Calculated properties

Compound & Symmetry & Case & Method & Result \\
\hline
monoclinic HfO$_2$ & - & complex of C on the O site and Lu on the Hf site (CO–LuHf), charge 0, at a 3-fold site of O, C1 symmetry & RPBE at r2SCAN's lattice & C–O bond length at the defect 1.479 Å \\
LiPtGa2 & Fm-3m & r2SCAN structure & HSE06 & product of bulk resistivity and electron mean free path, ρ₀λ, for constant mean free path 10.9 ×10⁻¹⁶ Ω m² \\